Computed values

hybrid DFT (HSE06) predicts that monoclinic Bi₂HgSe₄ in C2/m has a computed band gap Eg of 1.23 eV.
hybrid DFT (HSE06) gives trigonal InSiS₃ in P-31m a computed band gap Eg of 2.01 eV.